α-cristobalite SiO2(101) with 4.9 single silanols per nm², etch step (*CH2)(*O)2SiF + HCl(g) → (*O)2SiClF + *CH3 (HCl breaking the Si-C back bond; CH2 in place of one of the site's O neighbours), 1.63 nm² cell / HSE06-D3(BJ)//r2SCAN+rVV10 (remark: r2SCAN+rVV10 missed its lab check on barriers) / activation barrier (from the adsorbed state): 2.40 eV / transition-state energy (relative to the separated reactants): 1.91 eV / reverse barrier: 1.64 eV
(110)-oriented silicon in which every top surface atom carries one H atom, etch step (*Si)(*SiH)2SiH + NH3(g) → (*Si)(*SiH)SiH(NH2) + *SiH2 (NH3 breaking the Si-Si chain bond), 1.25 nm² supercell / rev-vdW-DF2//r2SCAN+rVV10 (remark: r2SCAN+rVV10 missed its lab check on barriers) / activation barrier (from the adsorbed state): 1.76 eV / transition-state energy (relative to the separated reactants): 1.60 eV / reverse barrier: 0.97 eV / overall barrier (largest rise from any state to a later one): 1.76 eV